According to DD-r²SCAN, a B substitutional on Ga complexed with a Be interstitial defect in wurtzite gallium nitride (P63mc) (in its lowest form at each charge) (remark: not checked against measurements) has a (0/+2) thermodynamic transition level above the valence band edge of 3.16 eV, a rate of change with pressure of ET − EV for the (+2/0) level of 16 meV/GPa and a pressure derivative of the (+2/0) level depth below the conduction-band minimum of 21 meV/GPa. At the DFT (r2SCAN) level, an Ir substitutional on Zr in monoclinic zirconia (P21/c) (net spin 1 μB at charge 0 and 0 μB at charge -1) (remark: this method missed its lab check) shows a (-1/0) thermodynamic transition level above the valence band edge of 2.01 eV and a (-1/0) thermodynamic transition level below the conduction band edge of 2.14 eV. According to DD-r²SCAN, a Mg substitutional on Hf complexed with a W substitutional on Hf in HZO (Pc) (an ordered alloy, in its lowest form at each charge) (remark: its two charges lie on unlike sites or axes; not checked against measurements) has a (-1/0) thermodynamic transition level above the valence band edge of 3.72 eV, a rate of change with pressure of ET − EV for the (0/-1) level of 4 meV/GPa and a pressure derivative of the (0/-1) level depth below the conduction-band minimum of 9 meV/GPa. According to DD-RSH-CAM, interstitial C in ZnTe (F-43m) (remark: a lower state may be missing; spin-orbit coupling matters here, and is left out; this method missed its lab check) has a (-2/-1) thermodynamic transition level above the valence band edge of 1.86 eV and a (-2/-1) thermodynamic transition level below the conduction band edge of 0.95 eV. According to hybrid DFT (HSE06), a Mg substitutional on Hf complexed with a Sn substitutional on Hf in monoclinic hafnium oxide (P21/c) (in its lowest form at each charge) (remark: the pair may not be bound; its two charges lie on unlike sites or axes; not checked against measurements) has a (-4/-2) thermodynamic transition level above the valence band edge of 4.80 eV, a rate of change with pressure of ET − EV for the (-2/-4) level of 50 meV/GPa and a pressure derivative of the (-2/-4) level depth below the conduction-band minimum of -49 meV/GPa. At the hybrid DFT (HSE06) level, an O substitutional in carbon (Fd-3m) (net spin 1 μB at charge -1 and 0 μB at charge -2) shows a (-2/-1) thermodynamic transition level above the valence band edge of 5.18 eV and a (-2/-1) thermodynamic transition level below the conduction band edge of 0.12 eV. According to DD-r²SCAN, a Be substitutional on Al complexed with an Al vacancy in w-aluminum nitride (in its lowest form at each charge) (remark: the spin is unsure; the pair may not be bound; not checked against measurements) has a (-2/-1) thermodynamic transition level above the valence band edge of 2.84 eV, a rate of change with pressure of ET − EV for the (-1/-2) level of 7 meV/GPa and a pressure derivative of the (-1/-2) level depth below the conduction-band minimum of 37 meV/GPa. According to G₀W₀@r²SCAN + r²SCAN relaxation energies, an In substitutional on C in silicon carbodiimide nitride (Aea2) (remark: the host's gap may be too narrow; not converged with the cell's size; not checked against measurements) has a (+1/+2) thermodynamic transition level above the valence band edge of 1.54 eV. According to hybrid DFT (HSE06), Mo on Mg's site in MgZnSe2 (P-4m2) (an ordered alloy) (remark: less sure for a partly filled d or f shell; the host's gap may be too narrow) has a (+1/+2) thermodynamic transition level above the valence band edge of 1.05 eV, a (+1/+2) thermodynamic transition level below the conduction band edge of 1.90 eV, a (0/+1) thermodynamic transition level above the valence band edge of 1.77 eV, a (0/+1) thermodynamic transition level below the conduction band edge of 1.17 eV, a (-1/0) thermodynamic transition level above the valence band edge of 2.75 eV and a (-1/0) thermodynamic transition level below the conduction band edge of 0.19 eV. At the hybrid DFT (HSE06) level, Ti-for-Mo substitution in a suspended 2H Janus MoSSe monolayer (remark: a charge is only barely stable; such values missed their lab check) shows a (0/+1) thermodynamic transition level above the valence band edge of 0.03 eV, a (0/+1) thermodynamic transition level below the conduction band edge of 2.07 eV and a charge-state transition energy E(+1/0) on the absolute vacuum scale of -6.04 eV. According to G₀W₀@r²SCAN + r²SCAN relaxation energies, a Re substitutional on Li in rhombohedral lithium niobate (R3c) (remark: spin-orbit coupling matters here, and is left out; less sure for a partly filled d or f shell; an unsure finite-size correction; the host's gap is unsure; not converged with the cell's size; not checked against measurements) has a (+5/+6) thermodynamic transition level above the valence band edge of 1.95 eV. At the DFT (r2SCAN) level, a Ga antisite on the As site in zinc-blende gallium arsenide (F-43m) (in its lowest form at each charge) (remark: the spin is unsure) shows a (-1/0) thermodynamic transition level above the valence band edge of 0.21 eV, a rate of change with pressure of ET − EV for the (0/-1) level of -7 meV/GPa and a pressure derivative of the (0/-1) level depth below the conduction-band minimum of 118 meV/GPa. At the DD-r²SCAN level, C on Si's site next to Ge on Si's site in alpha-quartz SiO2 (P3221) (in its lowest form at each charge) (remark: not checked against measurements) shows a (0/+1) thermodynamic transition level above the valence band edge of 2.59 eV, a rate of change with pressure of ET − EV for the (+1/0) level of -93 meV/GPa and a pressure derivative of the (+1/0) level depth below the conduction-band minimum of 222 meV/GPa. At the DFT (r2SCAN) level, interstitial Au in amorphous La2O3 (mean over cells' lowest sites) (remark: not checked against measurements; a learned potential made the glass; a charge between them is left out, as it didn't stay on the guest) shows a (+1/+3) thermodynamic transition level above the valence band edge of 0.57 eV. At the DD-r²SCAN level, Mn on Ti's site in rutile TiO2 (P42/mnm) (net spin 4 μB at charge +1 and 3 μB at charge 0) (remark: the same atoms are lower as another defect; depends on the cell's size; the host itself traps this carrier about as well) shows a (0/+1) thermodynamic transition level above the valence band edge of 0.36 eV and a (0/+1) thermodynamic transition level below the conduction band edge of 3.11 eV. At the HISS level, a Mg substitutional on Si complexed with a Si antisite on the C site in 4H-silicon carbide (on the quasi-cubic site of C and the quasi-cubic site of Si, net spin 1 μB at charge +1 and 0 μB at charge 0, in a metastable form at charge +1) (remark: one charge is never the lowest (negative U); this method missed its lab check) shows a (0/+1) thermodynamic transition level above the valence band edge of 0.62 eV and a (0/+1) thermodynamic transition level below the conduction band edge of 3.06 eV. At the DD-PBE0 on r²SCAN geometries level, an extra Fe atom in fluorosilicate glass (SiOF) with 7% F (mean over cells' lowest sites) (remark: not checked against measurements; the glass is a bond-switching model) shows a (+2/+3) thermodynamic transition level above the valence band edge of 0.52 eV, a (+1/+2) thermodynamic transition level above the valence band edge of 5.99 eV, a (0/+1) thermodynamic transition level above the valence band edge of 6.53 eV and a (-1/0) thermodynamic transition level above the valence band edge of 8.96 eV. According to G₀W₀@r²SCAN + r²SCAN relaxation energies, an Ag interstitial defect in wurtzite beryllium oxide (P63mc) (remark: a lower state may be missing; less sure for a partly filled d or f shell; the carriers may be the host's own; an unsure finite-size correction; a charge may not be stable; the host's gap may be too narrow; not converged with the cell's size; not checked against measurements) has a (+2/+3) thermodynamic transition level above the valence band edge of 0.84 eV. According to hybrid DFT (HSE06), a Pd interstitial defect in Al7 N8 Sc1 (Cm) (an ordered alloy) (remark: a lower state may be missing; not converged with the cell's size; less sure for a partly filled d or f shell; the host's gap may be too narrow; this method missed its lab check) has a (0/+1) thermodynamic transition level above the valence band edge of 1.73 eV and a (0/+1) thermodynamic transition level below the conduction band edge of 3.62 eV. At the r²SCAN with HSE06 band edges level, Ir on Ti's site in cubic SrTiO3 (Pm-3m) (remark: spin-orbit coupling matters here, and is left out; less sure for a partly filled d or f shell; a charge may not be stable; the host's gap is unsure) shows a (+1/+2) thermodynamic transition level above the valence band edge of 1.63 eV, a (+1/+2) thermodynamic transition level below the conduction band edge of 1.71 eV, a (0/+1) thermodynamic transition level above the valence band edge of 1.78 eV, a (0/+1) thermodynamic transition level below the conduction band edge of 1.55 eV, a (-1/0) thermodynamic transition level above the valence band edge of 1.89 eV and a (-1/0) thermodynamic transition level below the conduction band edge of 1.44 eV. According to DD-r²SCAN, Cu on Zn's site next to In on Zn's site in wurtzite ZnO (P63mc) (in its lowest form at each charge) (remark: its two charges lie on unlike sites or axes; not checked against measurements) has a (0/+1) thermodynamic transition level above the valence band edge of 2.96 eV, a rate of change with pressure of ET − EV for the (+1/0) level of -2 meV/GPa and a pressure derivative of the (+1/0) level depth below the conduction-band minimum of 17 meV/GPa. At the r²SCAN+rVV10 level, an adatom of O on free-standing monolayer SnO (remark: the adatom has sunk in, nearly as a split interstitial; one charge is never the lowest in HSE06 (negative U); such values missed their lab check) shows a (-1/0) thermodynamic transition level above the valence band edge of 2.40 eV, a (-1/0) thermodynamic transition level below the conduction band edge of 1.02 eV and a charge-state transition energy E(0/-1) on the absolute vacuum scale of -3.46 eV. According to hybrid DFT (HSE06), a Co substitutional on La in hexagonal lanthanum oxide (net spin 5 μB at charge +1 and 4 μB at charge 0) has a (0/+1) thermodynamic transition level above the valence band edge of 1.01 eV and a (0/+1) thermodynamic transition level below the conduction band edge of 4.23 eV. According to hybrid DFT (HSE06), a C substitutional on B complexed with an O substitutional on N in c-boron nitride (in its lowest form at each charge) (remark: not checked against measurements) has a (-1/0) thermodynamic transition level above the valence band edge of 5.75 eV, a rate of change with pressure of ET − EV for the (0/-1) level of 28 meV/GPa and a pressure derivative of the (0/-1) level depth below the conduction-band minimum of -25 meV/GPa.